| compound | space group | system | theory | remark | result |
|---|---|---|---|---|---|
| uncoated rutile-phase GeO2(110) | - | ordered monolayer of the carboxylic acid C13H26O2 (R-COOH → RCOO* + H*, R = dodecyl, H* on a surface anion), molecules packed at 2.8 per nm², 1 to a cell | r2SCAN+rVV10 on rev-vdW-DF2 geometries | this kind of calculation missed its lab check; sensitive to the slab's thickness; such changes were mostly too negative | work function shift relative to the uncoated surface, from the vacuum potential step in the absence of band bending -2.68 eV |
| amorphous InGaZnO_x (In/Ga/Zn molar ratio 2/1/2) | - | In atom (bonded to 5 O; 3.91 Å from the defect) at interstitial H (charge -1; as H on metal; nearest metals Zn at 1.7 Å, Zn at 1.7 Å, In at 3.2 Å, In at 3.2 Å and Zn at 3.5 Å) | r²SCAN | not checked against measurements; a learned potential made the glass; usually not the lowest form at this charge; without the cell's charged background, about 0.2 eV higher per unit of positive charge; with the core hole its sign may differ | initial-state indium 1s core-electron binding energy minus its mean value in the film without defects 0.25 eV; initial-state In 1s core-level binding energy shift relative to the same atom in the defect-free structure 0.01 eV |
| Ge(100)-(2×1), with one H on each dimer atom | - | reaction Ge-H* + Zr(NMe2)4 → Ge-Zr(NMe2)3* + HNMe2 (ligand exchange on a hydrogen-ended surface), 1.28 nm² cell | r2SCAN+rVV10 | not checked against measurements | adsorption energy before reaction (negative if bound) -0.70 eV; energy of reaction between isolated reactants and isolated products -0.55 eV; energy of reaction from isolated reactants to adsorbed products, before any product desorbs -1.06 eV; desorption energy of the gas-phase product 0.52 eV |
| copper | Fm-3m, No. 225 | substitutional Co-Mn pair (both on Cu sites), 108-site supercell, r = 4.38 Å, lattice-site spacing 4.37 Å, 2 shared neighbours of the host, ↑↑ moments | r²SCAN | a lower filling of the d orbitals may be missing | local magnetic moment on Co 1.88 μB; local magnetic moment on Mn 3.93 μB |
| Si4O5N2 on Si(001) | - | Si dangling bond (backed by three Si, a centre of the Pb family) with As in place of the Si near the interface, 0.9 Å into the Si from interface 1 | HSE06 | one site in one model; shallow levels aren't counted | most stable charge state over the full Si bandgap 0.00 e |
| AlAs (F-43m) with C on 1.56% of the As sites (3.4×10²⁰ cm⁻³) | - | periodic array of neutral dopants, at the undoped r2SCAN lattice, no spin-orbit coupling | r²SCAN | the same calculation in HSE06 missed its lab check | calculated bandgap shift upon doping, measured between the host-like band edges -0.015 eV |
| a 5-atom Al cluster on monolayer 1T-SnS2 | - | lowest form found, unreacted with the surface | rev-vdW-DF2 | the same calculation in r2SCAN+rVV10 missed its lab check; a larger cell may hold a lower, longer shape; rests on an intact structure that is metastable against reacting with the surface | per-atom energy with the bulk metal as zero 0.50 eV; energy released per atom on forming the adsorbed cluster from free gas-phase atoms (positive if exothermic) 2.85 eV |
| bare Au(111) surface | - | ordered monolayer of the sulfonic acid C4H10O3S (R-SO3H → RSO3* + ½ H2, R = butyl), molecules packed at 3.92 per nm², 2 to a cell | rev-vdW-DF2 | this kind of calculation missed its lab check; such tilts were far too large; without the herringbone reconstruction | mean polar angle of the tail axes w.r.t. the surface normal 44.5 degrees |